Simulation summary

Task: estimate the DFT-PBEsol result for TiMo$_{2}$Si$_{5}$Ge (#5).
Answer: volume 13.7 Å3/atom

Task: estimate the AM05 result for Cs$_{2}$PdTe$_{2}$ (#55).
Answer: volume 37.9 Å3/atom

Task: estimate the DFT-PBEsol result for HfWO$_{4}$ (#65).
Answer: volume 11.9 Å3/atom

Q: What does DFT-HSE06 give for SnC$_{2}$N$_{4}$ (#224)?
A: The volume is 27.5 Å3/atom.

Q: What does DFT-PBEsol give for Fr$_{2}$As$_{3}$ (#69)?
A: The volume is 40.4 Å3/atom.

Task: estimate the PET-MAD-S 1.6 (machine-learned potential) result for FrRbK2Br4 (P2/m).
Answer: volume 41.8 Å3/atom

Q: What does DFT-r2SCAN give for Ag$_{6}$Te$_{2}$Se$_{6}$BrCl (#160)?
A: The volume is 28.3 Å3/atom.

Task: estimate the r2SCAN+rVV10 result for HfRuCoAl (#44).
Answer: volume 14.2 Å3/atom